Calculated properties

r2SCAN run on interstitial hydrogen in amorphous In₂O₃, mean over samples (remark: a learned potential made the glass; not checked against measurements; the RPA puts such levels lower in energy) finished: transition level below conduction band (+1/-1, between each charge's most stable site, counting only the hydride at -1) = -1.52 eV